(2×1)-reconstructed Si0.5Ge0.5(100) with each dimer atom capped by one H, reaction Ge-H* + SiMe3(NMe2) → Ge-SiMe3* + HNMe2 (SiMe3(NMe2) = (dimethylamino)trimethylsilane), simulation cell cross-section 1.22 nm²; HSE06-D3(BJ)//r²SCAN+rVV10 (remark: not checked against measurements; one random arrangement of the alloy); reaction energy to the adsorbed products, relative to the separated reactants: -0.67 eV; net reaction energy with reactants and products at infinite separation: -0.32 eV; gaseous product desorption energy: 0.35 eV
Ge(111) with one Br on each top Ge atom, etch step (*Ge)2GeBr2 + HBr(g) → (*Ge)GeBr3 + *GeH (HBr breaking the Ge-Ge back bond; once the site has reacted with 1 Br2), 1.25 nm^2 surface supercell; RPBE//r²SCAN+rVV10 (remark: not checked against measurements; an adsorbed atom starts beneath the surface; includes the strain of a crowded layer; other bonds change too); ΔE from the separated reactants to the product: -2.36 eV
OH-terminated amorphous Ta2O5 (4.7 OH nm⁻²), reaction Ru(tmm)(CO)3 → Ru(tmm)(CO)2* + CO (Ru(tmm)(CO)3 = tricarbonyl(trimethylenemethane)ruthenium) at a full inhibitor layer of butanethiol (bound by BuSH + OH* → C4H9S* + H2O; 3.1 per nm²), less one molecule per cell,, simulation cell cross-section 1.27 nm²; HSE06-D3(BJ)//r²SCAN+rVV10 (remark: not checked against measurements; one patch of a glass that a learned potential made; the slab has a lower form); reaction energy to the adsorbed products, relative to the separated reactants: 0.56 eV; net reaction energy with reactants and products at infinite separation: 0.89 eV
the reaction Zn(Me-amd)* → Zn* + Me-amd* on Cu(111), Me-amd: N,N'-dimethylacetamidinate; RPBE//rev-vdW-DF2 (remark: this method puts whole depositions too far uphill); ΔE_rxn (species adsorbed separately): 0.25 eV